Simulation summary

PET-OMat-S (machine-learned potential) gives indium β-alumina (Al$_{11}$InO$_{17}$) ((10$\bar{1}$0) in-plane biaxial strain of +1%) an energy relative to the unstrained cell of 1.949 meV/atom and a mean in-plane stress, positive in tension of 2.841 GPa.